Simulation summary

At the r2SCAN level, titanium dioxide (I41/amd) (anatase structure, in shear on (010) along [100], other stresses relaxed) (remark: past the first instability in r2SCAN) shows a length of the most stretched Ti–O bond at 38.5% shear strain of 2.094 Å and a length of the most stretched Ti–O bond at 42% shear strain of 2.134 Å.